{"compound": "mercuric oxide", "space_group": "P3221, #154", "system": "Tl_Hg center, 1 in 12", "method": "rVV10", "substitution energy [eV]": -0.41}
{"compound": "Mo2AlC", "space_group": "R3m, #160", "system": "Nb_Mo center (site 2 of 2), 1 in 14", "method": "r2SCAN meta-GGA", "substitution energy [eV]": -0.85}
{"compound": "Sr3SiO5", "space_group": "P4/ncc", "system": "Ge substituting for O (4-fold site), 1 in 20", "method": "DFT-LDA", "remark": "doubtful: it includes the strain energy of another functional's geometry", "substitution energy [eV]": 8.63}
{"compound": "β-CuCNS", "space_group": "R3m", "system": "Al substituting for Cu, 1 in 8", "method": "r2SCAN meta-GGA", "substitution energy [eV]": 1.89}
{"compound": "La2BiTe", "space_group": "R-3m, #166", "system": "Br_Te center, 1 in 7", "method": "GGA-PBEsol", "substitution energy [eV]": 0.26}
{"compound": "Ba2V5O9", "space_group": "P4/mmm, #123", "system": "P_O center (site 4 of 4), 1 in 18", "method": "r²SCAN+rVV10", "substitution energy [eV]": 7.10}
{"compound": "Ti4MoC5", "space_group": "R-3m, #166", "system": "Sc_Ti center (site 1 of 2), 1 in 16", "method": "PET-MAD-S 1.6 (machine-learned potential)", "substitution energy [eV]": 1.00}
{"compound": "ScIn3GaN5", "space_group": "Imm2", "system": "Al substituting for In (site 1 of 3), 1 in 15", "method": "vdW-DF2", "remark": "doubtful: it includes the strain energy of another functional's geometry", "substitution energy [eV]": -3.35}
{"compound": "Cu2CdSiS3Se", "space_group": "Cm", "system": "As substituting for S (site 1 of 2), 1 in 12", "method": "DFT-LDA", "remark": "doubtful: it includes the strain energy of another functional's geometry", "substitution energy [eV]": 1.89}
{"compound": "α-tin monosulfide", "system": "Ir_Sn center, 1 in 16", "method": "DFT-LDA", "remark": "doubtful: it includes the strain energy of another functional's geometry", "substitution energy [eV]": 2.45}
{"compound": "Hf8CN4", "space_group": "R-3m, #166", "system": "W_Hf center (3-fold site), 1 in 32", "method": "SevenNet-l3i5 (machine-learned potential)", "substitution energy [eV]": 2.43}
{"compound": "LaCoAl6", "space_group": "P4/mmm, #123", "system": "Zn_Al center (5-fold site), 1 in 24", "method": "PET-OMAD-S (machine-learned potential)", "substitution energy [eV]": -0.32}
{"compound": "La4PtSeS2", "space_group": "P2/m, #10", "system": "N_S center (site 1 of 2), 1 in 8", "method": "r²SCAN+SOC", "remark": "doubtful: it includes the strain energy of another functional's geometry", "substitution energy [eV]": 2.38}
{"compound": "Rb4PtAs2", "space_group": "R-3m, #166", "system": "P_As center, 1 in 8", "method": "PET-OMat-S (machine-learned potential)", "substitution energy [eV]": 0.05}
{"compound": "dihafnium sulfide", "space_group": "P63/mmc, #194", "system": "Mg_Hf center, 1 in 16", "method": "PET-OMat-S (machine-learned potential)", "substitution energy [eV]": 0.88}
{"compound": "TiHf2TaSe8", "space_group": "P2/m", "system": "Te substituting for Se (site 2 of 4), 1 in 16", "method": "rVV10", "substitution energy [eV]": 0.64}